DFT results

CrRh4CuGa2 (P4/mmm) by r2SCAN+rVV10 → net moment 0.0 μB/atom